According to r2SCAN, Al₂O₃ [R3̄c] (corundum phase, relaxed shear deformation on the (112̄0) plane in the [11̄00] direction) has a length of the most stretched Al–O bond at 0% shear strain of 1.967 Å, a length of the most stretched Al–O bond at 1.4% shear strain of 1.978 Å, a length of the most stretched Al–O bond at 3.5% shear strain of 1.996 Å, a length of the most stretched Al–O bond at 7% shear strain of 2.034 Å, a length of the most stretched Al–O bond at 10.5% shear strain of 2.083 Å and a length of the most stretched Al–O bond at 14% shear strain of 2.154 Å.